First-principles data

| formula | method | remark | ΔH_rxn(298 K) [eV] |
|---|---|---|---|
| reaction MoH2Cp2(g) + 10 NH3(g) → Mo(s) + 10 HCN(g) + 16 H2(g) | CCSD(T) with measured sublimation enthalpies | - | 15.52 |
| reaction RuCp2(g) + 5 H2(g) → Ru(s) + 5 C2H4(g) | ωB97M-V with measured sublimation enthalpies | this method missed its lab check | -0.01 |